DFT results

Calculations on Ru1 Si1 Tb1 (#62) with r2SCAN yield an electron phonon coupling lambda of 0.57, a three lowest branches share of lambda of 16 %, a superconducting temperature without 4f moments of 2.1 K, a superconducting temperature anisotropic without 4f moments of 2.4 K, a superconducting temperature by McMillan's formula without 4f moments of 2.5 K and a superconducting temperature by Allen and Dynes formula without 4f moments of 2.5 K. Calculations on Er5Si3 (P63/mcm) with r2SCAN yield an electron phonon coupling lambda of 0.30, a three lowest branches share of lambda of 25 %, a superconducting temperature without 4f moments of 0.00 K, a superconducting temperature anisotropic without 4f moments of 0.00 K, a Sommerfeld coefficient with phonon enhancement of 11 mJ/(K² mol of formula units) and a states of both spins at Fermi level of 0.47 per eV per atom. With PBEsol, we obtain for Fe5B3 (I4/mcm) an electron phonon coupling lambda (carriers by spin, minority) of 0.90 and a transport electron phonon coupling (carriers by spin, minority) of 0.92. Calculations on Cu1 In1 Lu1 (#189) with r2SCAN yield an electron phonon coupling lambda of 0.25, a three lowest branches share of lambda of 30 %, a superconducting temperature of 0.00 K, a superconducting temperature anisotropic of 0.00 K, a Sommerfeld coefficient with phonon enhancement of 2.8 mJ/(K² mol of formula units) and a states of both spins at Fermi level of 0.31 per eV per atom. Calculations on Co1 Rh2 Sn1 (#139) with PBEsol yield an electron phonon coupling lambda (carriers by spin, minority) of 0.30 and a transport electron phonon coupling (carriers by spin, minority) of 0.40. With r2SCAN, we obtain for TiAl3-type Pd₃In (#139) an electron phonon coupling lambda of 0.13, a three lowest branches share of lambda of 33 %, a superconducting temperature of 0.00 K, a superconducting temperature anisotropic of 0.00 K, a Sommerfeld coefficient with phonon enhancement of 3.7 mJ/(K² mol of formula units) and a states of both spins at Fermi level of 0.34 per eV per atom. Calculations on ScMo₂AlC₂ MAX phase with r2SCAN yield an electron phonon coupling lambda of 0.61, a three lowest branches share of lambda of 23 %, a superconducting temperature of 3.7 K, a superconducting temperature anisotropic of 4.3 K, a superconducting temperature by McMillan's formula of 4.6 K and a superconducting temperature by Allen and Dynes formula of 4.7 K. Calculations on Mg4IrCu (I422) with PBEsol + spin-orbit coupling yield an electron phonon coupling lambda of 0.12, a three lowest branches share of lambda of 38 %, a superconducting temperature of 0.00 K, a superconducting temperature anisotropic of 0.00 K, a Sommerfeld coefficient with phonon enhancement of 3.1 mJ/(K² mol of formula units) and a states of both spins at Fermi level of 0.20 per eV per atom. With r2SCAN, we obtain for Y2Pd4P3 (I-4m2) an electron phonon coupling lambda of 0.54, a three lowest branches share of lambda of 48 %, a superconducting temperature of 0.95 K, a superconducting temperature anisotropic of 1.3 K, a superconducting temperature by McMillan's formula of 1.2 K and a superconducting temperature by Allen and Dynes formula of 1.2 K. With r2SCAN, we obtain for Er2CdGe2 (P4/mbm) an electron phonon coupling lambda of 0.28, a three lowest branches share of lambda of 20 %, a superconducting temperature without 4f moments of 0.00 K, a superconducting temperature anisotropic without 4f moments of 0.00 K, a Sommerfeld coefficient with phonon enhancement of 4.1 mJ/(K² mol of formula units) and a states of both spins at Fermi level of 0.27 per eV per atom. With r2SCAN, we obtain for B2 PrMg an electron phonon coupling lambda of 0.55, a three lowest branches share of lambda of 73 %, a superconducting temperature without 4f moments of 1.1 K, a superconducting temperature anisotropic without 4f moments of 1.3 K, a superconducting temperature by McMillan's formula without 4f moments of 1.3 K and a superconducting temperature by Allen and Dynes formula without 4f moments of 1.3 K. With PBEsol + spin-orbit coupling, we obtain for Mg2 Tl1 (#189) an electron phonon coupling lambda of 0.53, a three lowest branches share of lambda of 35 %, a superconducting temperature of 0.70 K, a superconducting temperature anisotropic of 0.73 K, a superconducting temperature by McMillan's formula of 0.88 K and a superconducting temperature by Allen and Dynes formula of 0.91 K. With r2SCAN, we obtain for Al1 Au1 Ho1 (#62) an electron phonon coupling lambda of 0.50, a three lowest branches share of lambda of 21 %, a superconducting temperature without 4f moments of 0.84 K, a superconducting temperature anisotropic without 4f moments of 0.95 K, a superconducting temperature by McMillan's formula without 4f moments of 0.98 K and a superconducting temperature by Allen and Dynes formula without 4f moments of 1.0 K. Calculations on D03 Fe₃Ge with PBEsol yield an electron phonon coupling lambda (carriers by spin, minority) of 0.34 and a transport electron phonon coupling (carriers by spin, minority) of 0.33. With r2SCAN, we obtain for Mg2 Pd1 Sr1 (#63) an electron phonon coupling lambda of 0.32, a three lowest branches share of lambda of 25 %, a superconducting temperature of 0.00 K, a superconducting temperature anisotropic of 0.00 K, a Sommerfeld coefficient with phonon enhancement of 7.3 mJ/(K² mol of formula units) and a states of both spins at Fermi level of 0.59 per eV per atom. With r2SCAN, we obtain for Al3 Pt2 (#164) an electron phonon coupling lambda of 0.17, a three lowest branches share of lambda of 27 %, a superconducting temperature of 0.00 K, a superconducting temperature anisotropic of 0.00 K, a Sommerfeld coefficient with phonon enhancement of 2.3 mJ/(K² mol of formula units) and a states of both spins at Fermi level of 0.17 per eV per atom.